DFT results

amorphous oxide of Ga and Zn in the atomic ratio 1:5, Ga atom (neighbours O at 1.84, 1.85 and 1.89 Å; nearest metal Zn at 2.93 Å; 1.84 Å from the defect) with the most spin in its sphere at an O vacancy (charge +1; the missing O was bonded to 1 Ga and 2 Zn; nearest metals Ga at 1.8 Å, Zn at 2.0 Å, Zn at 2.7 Å, Zn at 2.8 Å and Zn at 2.8 Å) by DFT-r2SCAN (remark: not checked against measurements; a learned potential made the glass; this method's Ga and In couplings were 30 to 70% too small in two measured radicals; the isotropic part lacks core polarization; this form is never the stable one in HSE06) → isotropic hyperfine coupling a$_{iso}$ of gallium-69 1835 MHz, ⁶⁹Ga principal hyperfine coupling (smallest in magnitude) 1769 MHz, ⁶⁹Ga hyperfine principal value (intermediate in magnitude) 1771 MHz, principal ⁶⁹Ga HFCC (largest in magnitude) 1965 MHz
amorphous oxide of Ga and Zn in the atomic ratio 5:1, Ga atom (neighbours O at 1.84, 1.85, 1.88 and 1.88 Å; nearest metal Ga at 2.97 Å; 4.73 Å from the defect) at an O vacancy (charge +1; the missing O was bonded to 2 Ga and 1 Zn; nearest metals Ga at 1.9 Å, Ga at 2.0 Å, Zn at 2.5 Å, Ga at 3.0 Å and Ga at 3.2 Å) by HSE06 on r2SCAN geometries (remark: not checked against measurements; a learned potential made the glass; this method's Ga and In couplings were 30 to 70% too small in two measured radicals; the isotropic part lacks core polarization; this form is never the stable one in HSE06) → isotropic hyperfine coupling a$_{iso}$ of gallium-69 63.6 MHz, ⁶⁹Ga principal hyperfine coupling (smallest in magnitude) 60.5 MHz, ⁶⁹Ga hyperfine principal value (intermediate in magnitude) 61.2 MHz, principal ⁶⁹Ga HFCC (largest in magnitude) 69.2 MHz
non-crystalline In–Ga–Zn oxide with [In]:[Ga]:[Zn] = 1:3:2, Ga atom (neighbours O at 1.88, 1.92, 1.93 and 1.96 Å; nearest metal Ga at 2.87 Å; 1.7 Å from the defect) at an O vacancy (charge +1; the missing O was bonded to 2 Ga and 1 Zn; nearest metals Ga at 1.7 Å, Ga at 1.7 Å, Zn at 2.6 Å, Ga at 3.3 Å and Zn at 3.5 Å) by LAK on r2SCAN geometries (remark: not checked against measurements; a learned potential made the glass; the isotropic part lacks core polarization; this form is never the stable one in HSE06) → isotropic hyperfine coupling a$_{iso}$ of gallium-69 299 MHz, ⁶⁹Ga principal hyperfine coupling (smallest in magnitude) 276 MHz, ⁶⁹Ga hyperfine principal value (intermediate in magnitude) 280 MHz, principal ⁶⁹Ga HFCC (largest in magnitude) 340 MHz
amorphous form of Ga$_2$O$_3$, Ga atom (neighbours O at 1.90, 1.92, 1.95, 1.99 and 2.01 Å; nearest metal Ga at 2.83 Å; 4.2 Å from the defect) at interstitial H (charge 0; as H on metal; nearest metals Ga at 1.8 Å, Ga at 2.2 Å, Ga at 2.6 Å, Ga at 2.8 Å and Ga at 3.4 Å) by DFT-r2SCAN (remark: a learned potential made the glass; this method's Ga and In couplings were 30 to 70% too small in two measured radicals; the isotropic part lacks core polarization; this form is never the stable one in HSE06) → isotropic hyperfine coupling a$_{iso}$ of gallium-69 12.2 MHz, ⁶⁹Ga principal hyperfine coupling (smallest in magnitude) 11.0 MHz, ⁶⁹Ga hyperfine principal value (intermediate in magnitude) 11.0 MHz, principal ⁶⁹Ga HFCC (largest in magnitude) 14.7 MHz
amorphous oxide of In and Ga in the atomic ratio 1:2, Ga atom (neighbours O at 1.85, 1.86 and 1.89 Å; nearest metal Ga at 2.99 Å; 1.91 Å from the defect) with the most spin in its sphere at an O vacancy (charge +1; the missing O was bonded to 3 Ga; nearest metals Ga at 1.9 Å, Ga at 2.0 Å, Ga at 2.5 Å, In at 3.2 Å and Ga at 3.3 Å) by HSE06 on r2SCAN geometries (remark: not checked against measurements; a learned potential made the glass; it may ionize in a larger cell; this method's Ga and In couplings were 30 to 70% too small in two measured radicals; the isotropic part lacks core polarization; this form is never the stable one in HSE06) → isotropic hyperfine coupling a$_{iso}$ of gallium-69 2835 MHz, ⁶⁹Ga principal hyperfine coupling (smallest in magnitude) 2764 MHz, ⁶⁹Ga hyperfine principal value (intermediate in magnitude) 2765 MHz, principal ⁶⁹Ga HFCC (largest in magnitude) 2976 MHz
amorphous oxide of In and Ga in the atomic ratio 1:5, Ga atom (neighbours O at 1.85, 1.88, 1.89 and 2.05 Å; nearest metal Ga at 2.71 Å; 1.48 Å from the defect) at an O vacancy (charge +1; the missing O was bonded to 3 Ga; nearest metals Ga at 1.5 Å, Ga at 1.9 Å, Ga at 2.1 Å, Ga at 3.2 Å and Ga at 3.5 Å) by LAK on r2SCAN geometries (remark: not checked against measurements; a learned potential made the glass; the isotropic part lacks core polarization; this form is never the stable one in HSE06) → isotropic hyperfine coupling a$_{iso}$ of gallium-69 321 MHz, ⁶⁹Ga principal hyperfine coupling (smallest in magnitude) 295 MHz, ⁶⁹Ga hyperfine principal value (intermediate in magnitude) 299 MHz, principal ⁶⁹Ga HFCC (largest in magnitude) 368 MHz
amorphous oxide of In and Ga in the atomic ratio 3:1, Ga atom (neighbours O at 1.80, 1.81 and 1.90 Å; nearest metal Ga at 3.03 Å; 1.95 Å from the defect) with the most spin in its sphere at an O vacancy (charge +1; the missing O was bonded to 2 In and 1 Ga; nearest metals Ga at 2.0 Å, In at 2.3 Å, In at 2.4 Å, Ga at 2.9 Å and In at 3.5 Å) by DFT-r2SCAN (remark: not checked against measurements; a learned potential made the glass; it may ionize in a larger cell; this method's Ga and In couplings were 30 to 70% too small in two measured radicals; the isotropic part lacks core polarization; this form is never the stable one in HSE06) → isotropic hyperfine coupling a$_{iso}$ of gallium-69 1136 MHz, ⁶⁹Ga principal hyperfine coupling (smallest in magnitude) 1097 MHz, ⁶⁹Ga hyperfine principal value (intermediate in magnitude) 1099 MHz, principal ⁶⁹Ga HFCC (largest in magnitude) 1213 MHz
a-InGaZnO$_4$ cooled at a rate of 270 × 10¹² K/s, Ga atom (neighbours O at 1.83, 1.83 and 1.88 Å; nearest metal Zn at 2.83 Å; 1.61 Å from the defect) with the most spin in its sphere at an O vacancy (charge +1; the missing O was bonded to 1 In, 1 Ga and 2 Zn; nearest metals Ga at 1.6 Å, Zn at 2.1 Å, In at 2.3 Å, Zn at 2.7 Å and Ga at 3.4 Å) by LAK on r2SCAN geometries (remark: not checked against measurements; a learned potential made the glass; the structure isn't a minimum in HSE06; the isotropic part lacks core polarization; this form is never the stable one in HSE06) → isotropic hyperfine coupling a$_{iso}$ of gallium-69 1733 MHz, ⁶⁹Ga principal hyperfine coupling (smallest in magnitude) 1661 MHz, ⁶⁹Ga hyperfine principal value (intermediate in magnitude) 1663 MHz, principal ⁶⁹Ga HFCC (largest in magnitude) 1875 MHz
amorphous oxide of Ga and Zn in the atomic ratio 1:1, Ga atom (neighbours O at 1.78, 1.84 and 1.88 Å; nearest metal Ga at 2.61 Å; 2.3 Å from the defect) at an O vacancy holding one H (charge 0; as H on metal; the missing O was bonded to 3 Ga; nearest metals Ga at 1.8 Å, Ga at 1.9 Å, Ga at 2.3 Å, Zn at 3.1 Å and Zn at 3.2 Å) by DFT-r2SCAN (remark: not checked against measurements; a learned potential made the glass; this method's Ga and In couplings were 30 to 70% too small in two measured radicals; the isotropic part lacks core polarization; this form is never the stable one in HSE06) → isotropic hyperfine coupling a$_{iso}$ of gallium-69 668 MHz, ⁶⁹Ga principal hyperfine coupling (smallest in magnitude) 613 MHz, ⁶⁹Ga hyperfine principal value (intermediate in magnitude) 621 MHz, principal ⁶⁹Ga HFCC (largest in magnitude) 770 MHz
amorphous oxide of In and Ga in the atomic ratio 1:1, Ga atom (neighbours O at 1.82, 1.84, 1.86 and 2.19 Å; nearest metal Ga at 2.90 Å; 2.09 Å from the defect) at an O vacancy (charge +1; the missing O was bonded to 3 Ga; nearest metals Ga at 1.9 Å, Ga at 2.1 Å, Ga at 2.3 Å, Ga at 3.3 Å and In at 3.4 Å) by LAK on r2SCAN geometries (remark: not checked against measurements; a learned potential made the glass; the structure isn't a minimum in HSE06; it may ionize in a larger cell; the isotropic part lacks core polarization; this form is never the stable one in HSE06) → isotropic hyperfine coupling a$_{iso}$ of gallium-69 275 MHz, ⁶⁹Ga principal hyperfine coupling (smallest in magnitude) 259 MHz, ⁶⁹Ga hyperfine principal value (intermediate in magnitude) 260 MHz, principal ⁶⁹Ga HFCC (largest in magnitude) 306 MHz
amorphous oxide of Ga and Zn in the atomic ratio 2:1, Ga atom (neighbours O at 1.84, 1.85 and 1.90 Å; H at 1.63 Å; nearest metal Ga at 3.12 Å; 1.63 Å from the defect) at an O vacancy holding one H (charge 0; as H on metal; the missing O was bonded to 3 Ga; nearest metals Ga at 1.6 Å, Ga at 1.9 Å, Ga at 2.1 Å, Ga at 3.6 Å and Ga at 3.6 Å) by HSE06 on r2SCAN geometries (remark: not checked against measurements; a learned potential made the glass; this method's Ga and In couplings were 30 to 70% too small in two measured radicals; the isotropic part lacks core polarization; this form is never the stable one in HSE06) → isotropic hyperfine coupling a$_{iso}$ of gallium-69 587 MHz, ⁶⁹Ga principal hyperfine coupling (smallest in magnitude) 559 MHz, ⁶⁹Ga hyperfine principal value (intermediate in magnitude) 561 MHz, principal ⁶⁹Ga HFCC (largest in magnitude) 641 MHz
non-crystalline In–Ga–Zn oxide with [In]:[Ga]:[Zn] = 2:3:1, Ga atom (neighbours O at 1.88, 1.89 and 1.90 Å; nearest metal Ga at 3.02 Å; 2.08 Å from the defect) with the most spin in its sphere at an O vacancy holding two H (charge +1; as H2; the missing O was bonded to 1 In, 2 Ga and 1 Zn; nearest metals Ga at 2.1 Å, Ga at 2.3 Å, In at 2.4 Å, Zn at 2.8 Å and Ga at 3.4 Å) by DFT-r2SCAN (remark: not checked against measurements; a learned potential made the glass; this method's Ga and In couplings were 30 to 70% too small in two measured radicals; the isotropic part lacks core polarization; this form is never the stable one in HSE06) → isotropic hyperfine coupling a$_{iso}$ of gallium-69 2420 MHz, ⁶⁹Ga principal hyperfine coupling (smallest in magnitude) 2353 MHz, ⁶⁹Ga hyperfine principal value (intermediate in magnitude) 2354 MHz, principal ⁶⁹Ga HFCC (largest in magnitude) 2553 MHz
non-crystalline In–Ga–Zn oxide with [In]:[Ga]:[Zn] = 1:4:1, Ga atom (neighbours O at 1.87, 1.88, 1.89, 1.99 and 2.12 Å; nearest metal Zn at 2.88 Å; 2.62 Å from the defect) at interstitial H (charge 0; as H on metal; nearest metals Zn at 2.0 Å, Ga at 2.1 Å, Ga at 2.6 Å, Ga at 2.9 Å and Ga at 3.2 Å) by LAK on r2SCAN geometries (remark: a learned potential made the glass; the isotropic part lacks core polarization; this form is never the stable one in HSE06) → isotropic hyperfine coupling a$_{iso}$ of gallium-69 -31.4 MHz, ⁶⁹Ga principal hyperfine coupling (smallest in magnitude) -30.6 MHz, ⁶⁹Ga hyperfine principal value (intermediate in magnitude) -31.0 MHz, principal ⁶⁹Ga HFCC (largest in magnitude) -32.6 MHz
non-crystalline In–Ga–Zn oxide with [In]:[Ga]:[Zn] = 1:2:1, Ga atom (neighbours O at 1.81, 1.84 and 1.86 Å; nearest metal Zn at 2.86 Å; 3.18 Å from the defect) with the most spin in its sphere at an O vacancy holding one H (charge 0; as H on metal; the missing O was bonded to 1 In, 1 Ga and 1 Zn; nearest metals Ga at 1.8 Å, In at 2.1 Å, Zn at 2.5 Å, Ga at 2.9 Å and Zn at 3.1 Å) by HSE06 on r2SCAN geometries (remark: not checked against measurements; a learned potential made the glass; it may ionize in a larger cell; this method's Ga and In couplings were 30 to 70% too small in two measured radicals; the isotropic part lacks core polarization; this form is never the stable one in HSE06) → isotropic hyperfine coupling a$_{iso}$ of gallium-69 1061 MHz, ⁶⁹Ga principal hyperfine coupling (smallest in magnitude) 1003 MHz, ⁶⁹Ga hyperfine principal value (intermediate in magnitude) 1007 MHz, principal ⁶⁹Ga HFCC (largest in magnitude) 1173 MHz
non-crystalline In–Ga–Zn oxide with [In]:[Ga]:[Zn] = 2:1:1, Ga atom (neighbours O at 1.82, 1.83, 1.88 and 2.10 Å; H at 1.74 Å; nearest metal Ga at 2.98 Å; 1.74 Å from the defect) at an O vacancy holding two H (charge +1; as two H on metals; the missing O was bonded to 1 In, 1 Ga and 2 Zn; nearest metals In at 1.8 Å, Zn at 2.2 Å, Zn at 2.2 Å, Ga at 2.3 Å and Zn at 3.5 Å) by LAK on r2SCAN geometries (remark: a learned potential made the glass; the structure isn't a minimum in HSE06; the isotropic part lacks core polarization; this form is never the stable one in HSE06) → isotropic hyperfine coupling a$_{iso}$ of gallium-69 -61.1 MHz, ⁶⁹Ga principal hyperfine coupling (smallest in magnitude) -37.4 MHz, ⁶⁹Ga hyperfine principal value (intermediate in magnitude) -72.0 MHz, principal ⁶⁹Ga HFCC (largest in magnitude) -74.0 MHz
non-crystalline In–Ga–Zn oxide with [In]:[Ga]:[Zn] = 1:3:6, metal with the most spin at an O vacancy holding one H (charge 0; with one electron trapped on metals) by LAK on r2SCAN geometries (remark: not checked against measurements; a learned potential made the glass; the isotropic part lacks core polarization; such forms are almost never the stable ones; some sites may ionize in a larger cell) → isotropic ⁶⁹Ga hyperfine coupling (mean over 9 sites where that is Ga) 1869 MHz, isotropic ⁶⁹Ga hyperfine coupling (lowest of 9 sites where that is Ga) 1037 MHz, isotropic ⁶⁹Ga hyperfine coupling (highest of 9 sites where that is Ga) 2738 MHz, scatter (1σ) of the isotropic ⁶⁹Ga hyperfine coupling (over 9 sites where that is Ga) 721 MHz
non-crystalline In–Ga–Zn oxide with [In]:[Ga]:[Zn] = 3:2:1, metal with the most spin at an O vacancy (charge +1) by DFT-r2SCAN (remark: not checked against measurements; a learned potential made the glass; this method's Ga and In couplings were 30 to 70% too small in two measured radicals; the isotropic part lacks core polarization; such forms are almost never the stable ones; some sites may ionize in a larger cell) → isotropic ⁶⁹Ga hyperfine coupling (mean over 9 sites where that is Ga) 1677 MHz, isotropic ⁶⁹Ga hyperfine coupling (lowest of 9 sites where that is Ga) 743 MHz, isotropic ⁶⁹Ga hyperfine coupling (highest of 9 sites where that is Ga) 3140 MHz, scatter (1σ) of the isotropic ⁶⁹Ga hyperfine coupling (over 9 sites where that is Ga) 779 MHz
amorphous oxide of In and Ga in the atomic ratio 2:1, Ga atom (neighbours O at 1.81, 1.86 and 1.87 Å; nearest metal Ga at 3.12 Å; 1.83 Å from the defect) with the most spin in its sphere at an O vacancy (charge +1; the missing O was bonded to 2 In and 1 Ga; nearest metals Ga at 1.8 Å, In at 2.2 Å, In at 2.6 Å, In at 3.2 Å and In at 3.4 Å) by DFT-r2SCAN (remark: not checked against measurements; a learned potential made the glass; it may ionize in a larger cell; this method's Ga and In couplings were 30 to 70% too small in two measured radicals; the isotropic part lacks core polarization; this form is never the stable one in HSE06) → isotropic hyperfine coupling a$_{iso}$ of gallium-69 1338 MHz, ⁶⁹Ga principal hyperfine coupling (smallest in magnitude) 1280 MHz, ⁶⁹Ga hyperfine principal value (intermediate in magnitude) 1284 MHz, principal ⁶⁹Ga HFCC (largest in magnitude) 1449 MHz